Computed values

scheelite LuNbO4 (I41/a), +1% biaxial strain in the (001) plane by r²SCAN => out-of-plane strain ε⊥ for the (001) orientation -0.626 %